Calculated properties

[r2SCAN+rVV10 on r2SCAN geometries] copper (Cu) in Fm3̄m, cleavage fracture on a (111) plane decorated with Sn_Cu substitutional defects, Sn coverage of the plane 18.09 atoms nm⁻² or 1 per primitive 1×1 cell, no net cell charge, cleavage through a 2.06 Å interlayer gap (remark: the same calculation in r2SCAN missed its lab check): E_seg per Sn atom (bulk → relaxed cleavage surface, negative values weaken cohesion) = -0.66 eV, relative change in relaxed W_sep vs. the pure crystal = -51.7 %
[ωB97M-V//ωB97X-D3(BJ)] gas-phase ion-pair formation e⁻ + ReO2(NMe2) → ReO2⁻ + NMe2⁺ (rearranged) + e⁻ (remark: not checked against measurements): thermochemical threshold at 0 K = 7.60 eV
[LAK on r2SCAN geometries] a-In–Ga–Zn–O with cation ratio In:Ga:Zn = 1:1:2, O atom (bonded to 2 In and 2 Zn at 2.06 to 2.33 Å), non-defective cell, melt-quench realization 7 (remark: such values missed their lab check; a learned potential made the glass): ¹⁷O quadrupole coupling constant (C_Q) = -2.00 MHz
[PBE0-D3(BJ)/SMD//B3LYP-D4 with no outer waters] aqueous conversion of [Cd(C2H4NO2)(OH)(H2O)4] (octahedral, singlet, ligand bound by 1 amine N) to [Cd(C2H4NO2)(OH)(H2O)2] (trigonal bipyramidal, singlet, ligand bound by 1 amine N and 1 carboxyl O), balanced by liquid water; ligand, in any protonation state: glycinate (remark: not checked against measurements): standard Gibbs energy change at 25 °C = -28.2 kJ/mol
[DFT (r2SCAN)] aluminium nitride (AlN) in P6₃mc, ordered alloy with Te substituting for 1 of 8 N atoms, WZ structure, P3m1 Al₈N₇Te cell, charge state q = 0, tension ∥ [0001], other σ_ij = 0: E_strain at tensile strain ε = 1% = 1.2 meV/atom, E_strain at tensile strain ε = 2.5% = 7.4 meV/atom, E_strain at tensile strain ε = 5% = 28.8 meV/atom, E_strain at tensile strain ε = 6.2% = 44.0 meV/atom, E_strain at tensile strain ε = 7.5% = 61.9 meV/atom, E_strain at tensile strain ε = 8.8% = 81.7 meV/atom
[a mean-field microkinetic model on rev-vdW-DF2 (worse than guessing on published processes)] thermal ALD of Rh on Rh(111) from [RhCl(CO)2]2, then CH3OH, doses: 10 Pa for 2 s then 100 Pa for 10 s, with 5 s purges (remark: this model missed its lab check; the model has no sink for the precursor's carbon, so any that stays limits growth; no growth of Rh; that may be false, as this functional puts deposition too far uphill): net GPC (Rh, 200 °C) = 0.013 atoms/nm²
[transition-state theory on PBEsol] a single Hf adatom at a B step (with a triangular microfacet) of Pd(111) (remark: the same calculation in r2SCAN+rVV10 missed its lab check on barriers; the adatom is metastable, as it's lower once it enters or rearranges the surface; the program warned about an electronic state): intralayer hop rate per path on the terrace, 25 °C = 4.8e+10 s⁻¹, intralayer hop rate per path on the terrace, 100 °C = 1e+11 s⁻¹
[r2SCAN on HSE06 geometries] α-aluminium oxide in R3̄c, tantalum substitutional on aluminum (Ta_Al), net charge 0, spin quantum number 1, approx. C3 local symmetry: total spin-up minus spin-down population of the Al atoms = 0.07 electrons, total spin-up minus spin-down population of the O atoms = 0.53 electrons, total spin-up minus spin-down population of the Ta atoms = 1.40 electrons
[LAK on r2SCAN geometries] substitutionally Sb-doped MgZnO₂ (Pmc21, 12.5% of Mg sites, 2.6×10²¹ cm⁻³), chemically ordered alloy, supercell of neutral dopants, lattice constants from undoped r2SCAN, m dopant site, SOC not included (remark: not checked against measurements; the host is distorted throughout the cell; another form is close in energy, and other methods may prefer it; one dopant per cell can't show mixed charge states): free carriers per dopant in the host bands = 0.00
[DFT (r2SCAN)] zirconium disilicide (ZrSi₂) in Cmcm, vacancy-assisted lithium migration, replacing Si, paired with a vacancy on the Si sublattice, axis lengths c < a < b, element-rich limits from the pure elements or spontaneous vacancy formation, ignoring other compounds (remark: this method missed its lab check; diffusion in real samples may be far faster): activation energy of diffusion with equilibrium vacancies, Zr-rich = 1.44 eV, activation energy of diffusion with equilibrium vacancies, Si-rich = 2.23 eV
[DFT (r2SCAN)] amorphous Ga-Zn mixed oxide with a molar Ga-to-Zn ratio of 1:2, Zn atom (bonded to 4 O; 2.29 Å from the defect) at interstitial H (charge -1; as H on metal; nearest metals Zn at 1.6 Å, Zn at 1.7 Å, Zn at 2.3 Å, Zn at 2.5 Å and Ga at 2.9 Å) (remark: such values missed their lab check; a learned potential made the glass; usually not the lowest form at this charge): zinc-67 quadrupolar coupling C_Q = 11.1 MHz, electric field gradient asymmetry parameter = 0.79
[r2SCAN on r2SCAN+rVV10 geometries] non-crystalline HfO₂ carrying 6.7 fluorine atoms per nm² of surface, surface F atom (bonded to Hf; accepting an H bond from Br; 1.5 Å below the adsorbate-free surface's top heavy atom) beside intact adsorbed HBr, surface coverage 0.84 nm⁻² (remark: one small patch, and a learned potential made the glass; the surface is metastable, as it has a lower form; at best metastable, as a reacted form is lower; a bond of the surface opens): Bader effective charge of fluorine in the ground state = -0.73 e, Bader atomic charge q(F) in the core-hole final state, hole charge counted = 0.01 e
[LAK on r2SCAN geometries] amorphous In-Zn mixed oxide with a molar In-to-Zn ratio of 1:5, O atom (bonded to 4 Zn; 2.57 Å from the defect) at an O vacancy (charge 0; the missing O was bonded to 2 In and 2 Zn; nearest metals In at 1.7 Å, Zn at 1.9 Å, Zn at 2.1 Å, In at 2.9 Å and Zn at 3.2 Å) (remark: such values missed their lab check; a learned potential made the glass; it may ionize in a larger cell): ¹⁷O quadrupole coupling constant (C_Q) = 1.87 MHz
[r2SCAN + T-matrix and Boltzmann transport] BN in F-43m, interstitial C, charge -1, 1 unpaired electron, no free-carrier scattering, 1e20 defects/cm³ (remark: this method missed its lab check on dopants that give free carriers; the defect's scattering is probably a little low; leaves out scattering by the defect's spin or reorientation): average inverse relaxation time for phonon-defect scattering at 3 THz = 0.32 ns⁻¹, average inverse relaxation time for phonon-defect scattering at 4 THz = 1.2 ns⁻¹, average inverse relaxation time for phonon-defect scattering at 6 THz = 10 ns⁻¹, average inverse relaxation time for phonon-defect scattering at 8 THz = 170 ns⁻¹, average inverse relaxation time for phonon-defect scattering at 12 THz = 130 ns⁻¹, average inverse relaxation time for phonon-defect scattering at 16 THz = 130 ns⁻¹
[rev-vdW-DF2] hydrogen atom adsorbed on the (101̄1) surface of ruthenium, H areal density 1.5 nm⁻², minimum-energy site: maximal displacement magnitude among host atoms = 0.03 Å, host-lattice strain energy = 0.02 eV
[r2SCAN with a full core hole] amorphous Ga-Zn oxide (Ga:Zn = 5:1), O atom (of a hydroxyl; neighbours Ga at 1.96 Å (which has 5 O), Ga at 1.97 Å (5 O); H at 1.005 Å; 1.01 Å from the defect) at interstitial H (charge +1; as a hydroxyl; nearest metals Ga at 2.3 Å, Ga at 2.4 Å, Ga at 2.5 Å, Ga at 2.6 Å and Ga at 3.4 Å) (remark: such values missed their lab check; a learned potential made the glass; includes a lasting rearrangement of the glass): shift in the O K-edge absorption threshold with respect to the same atom without the defect = 1.49 eV, E_centroid(with defect) − E_centroid(without defect) for the same atom's O K-edge absorption = 0.97 eV
[B2GP-PLYP-D3(BJ)//ωB97X-D3(BJ)] gas-phase dissociative ionization e⁻ + PdF(hfac) → Pd(hfac)⁺ + F + 2 e⁻, hfac: hexafluoroacetylacetonato (remark: not checked against measurements): thermochemical threshold at 0 K = 11.90 eV
[r2SCAN+rVV10] amorphous SiO2 with 2.1 OSiMe3 and 2.1 OH per nm², etch step (*O)3Si(OSi(CH3)3) + HF(g) + H2O(g) → (*O)2SiF(OSi(CH3)3) + *OH + H2O(g) (HF breaking the Si-O back bond, with H2O as the proton's relay), at the Si that starts bonded to O at 1.59, O at 1.61, O at 1.65 and O at 1.65 Å, whose 1.61 Å bond breaks, 1.45 nm² cell (remark: this method missed its lab check on barriers; a better way to the gas may need less; one patch of a glass that a learned potential made; one site of one small amorphous model; the saddle covers only part of the step): largest forward energy span between any two states of the reaction profile, including desorption = 0.95 eV
[DFT (r2SCAN)] pentatitanium trisilicide (Ti₅Si₃) in P6₃/mcm, argon diffusing interstitially, at the highest-energy transition state for diffusion along [001], Ar coordinated by 3 Ti: lower Ar vibrational frequency ħω normal to the jump path in a rigid host lattice = 41 meV, energy ħω of the higher of the two Ar modes transverse to the diffusion path (frozen lattice) = 42 meV
[r2SCAN+rVV10] isolated slab with 8 metal-atom layers built from bulk ferroelectric Pca21 Hf₀.₅Zr₀.₅O₂ in the (101) orientation, polar axis along c, alternating Hf and Zr planes, 1 HCl adsorbed per 37 Å² surface cell on each side (remark: not checked against measurements; it may have no barrier to the lower form; only metastable): polar displacement at the film center normalized to the bulk value (along the bulk polar direction) = 53 %, in-plane cation–anion polar displacement magnitude δ_∥ at the film center = 0.160 Å, polar cation shift u_⊥ w.r.t. anions (film center, toward the + face) = 0.056 Å
[r2SCAN with semicore states] amorphous In-Zn oxide (In:Zn = 5:1), O atom (bonded to 4 In at 2.10 to 2.22 Å), defect-free, quenched sample 4 (remark: such values missed their lab check; a learned potential made the glass; the sign means little, as η is near 1): ¹⁷O quadrupole coupling constant (C_Q) = 1.68 MHz
[rev-vdW-DF2//r2SCAN+rVV10] Si₀.₅Ge₀.₅(100)-(2×1) with its dimer atoms each bearing one H, etch step (*Si)2(*SiH)GeF + HF(g) → (*Si)2GeF2 + *SiH2 (HF breaking the Ge-Si dimer bond), four-coordinate germanium site, initial bond distances 1.76 Å to fluorine and 2.40, 2.41 and 2.45 Å to silicon, 1.22 nm² cell (remark: r2SCAN+rVV10 missed its lab check on barriers; one random arrangement of the alloy): forward activation barrier starting from the adsorbed reactant = 1.53 eV
[DFT (r2SCAN)] CuPd in Pm-3m, in shear on (110) along [1-11], other stresses relaxed: length of the most stretched Cu–Cu bond at 0% shear strain = 2.980 Å, length of the most stretched Cu–Cu bond at 1.4% shear strain = 3.003 Å, length of the most stretched Cu–Cu bond at 3.5% shear strain = 3.043 Å
[r2SCAN + one-dimensional multiphonon theory with HSE06 coupling] rhombohedral lanthanum aluminum oxide, vanadium substitutional on aluminum, overall spin moment 2 μB when the defect charge is 0, 3 μB when it is -1 (remark: the carrier changes its orbital on the way; from an extrapolated curve; such values missed their lab check badly, and real capture can be far faster): direct MPE electron capture cross section at 300 K (initial charge 0) = 1.5e-16 cm²
[harmonic transition-state theory on RPBE//rev-vdW-DF2] reaction AlH3(N(CH3)3)* → AlH3* + N(CH3)3* on Al-terminated γ-TiAl(110) precovered with 3.7 N(CH3)2 per nm², simulation cell of 1.37 nm² in the surface plane (remark: the layer rearranges into a higher form than its reference, and a lower one may exist; an adsorbed state may be short-lived; the barrier may be far too high, as the path may not begin at the reactant's lowest pose; the barrier may be far too high, as the top wasn't joined to the reactant; no saddle, as the path falls straight to the products; may be too fast, as any rise to the separated fragments isn't counted; the reactant is unbound in this method, so this means little): decadic logarithm of the forward rate coefficient in s⁻¹ at 200 °C = 9.8, decadic logarithm of the forward rate coefficient in s⁻¹ at 300 °C = 10.3, decadic logarithm of the forward rate coefficient in s⁻¹ at 400 °C = 10.6
[HSE06 on r2SCAN geometries] ZnSe (F-43m) with Cl replacing 3.12% of the Se atoms (6.9×10²⁰ cm⁻³), neutral dopants arranged periodically, fixed undoped r2SCAN cell, without spin-orbit interaction (remark: this method missed its lab check): Moss–Burstein shift from rigid-band filling of the pure host to the same electron concentration = 1.325 eV, electron optical mass (pristine host, rigid-band model, same carrier concentration) = 0.370 mₑ, rigid-band unscreened plasma energy of the pristine host at equal electron density = 1.60 eV
[rev-vdW-DF2] Co(acac)3 adsorbed on Si-terminated CoSi2(111) precovered with 2.0 N(CH3)2 per nm², 1.49 nm² cell, acac: acetylacetonate (remark: this method missed its lab check on clean surfaces; it binds differently on the clean surface): weakening of adsorption relative to the clean surface (positive if weaker) = -0.03 eV
[r2SCAN+rVV10] organosilicate glass (SiCOH) with CH3/Si = 1/3 (Si₃₀C₁₀O₅₅H₃₀ model), reaction Si-O + H2S → Si-SH + H-O of one molecule with one Si-O bond, single representative site in the absence of the molecule, bond length 1.6 Å, bond angle 145° at O, nearest neighbors 4 O for the attacked Si and 2 Si for the leaving O (remark: the glass is a bond-switching model): partial charge of the attacked silicon from Bader analysis = 3.27 e, Bader charge on the leaving O atom = -1.63 e
[hybrid DFT (HSE06)] ordered AlSb₀.₅As₀.₅ in P4̄m2, copper substitutional on aluminum (Cu_Al), ordered alloy (remark: this method missed its lab check on levels): zero-phonon line energy E_ZPL for capture of an electron by the defect with charge -1 = 0.37 eV, Franck–Condon relaxation energy on electron trapping by the -1 charge state = 0.16 eV, average phonon energy for electron capture in charge state -1 = 33 meV, lower bound on the Huang–Rhys factor S for electron capture in charge state -1 = 4.8, classical electron capture barrier for charge state -1 = 0.07 eV
[DFT (r2SCAN)] low-density amorphous InGaZnO₄ (4.75 g/cm³) with one O atom replaced by Cl, E_F − E_CBM = 0, vs. ½Cl₂ and ½O₂ (remark: a learned potential made the glass; not checked against measurements): standard deviation of the formation energy over sites, charge state +1 = 0.52 eV
[DFT (PBEsol)] Nb diffusing along the Ir(111)/TiN(111) CSL interface (Ti termination), 16:13 coincidence cell, rotation angle 13.9°, TiN strained by 0.8% and 0.8% (remark: the same calculation in r2SCAN missed its lab check; an idealized interface; metastable, as the host can rebuild around the defect): energy of the Nb–vacancy pair on the Ir lattice sites above the Nb ground-state configuration there = 1.23 eV
[ωB97M-V//ωB97X-D3(BJ)] post-reaction complex of the ligand exchange SiHI₂CH₃ + Al(CH₃)₃ → SiI₂(CH₃)₂ + AlH(CH₃)₂ in the gas phase, 2S+1 = 1 (remark: not checked against measurements): H(298 K) − ΣH(free reactants, 298 K) = -49.8 kJ/mol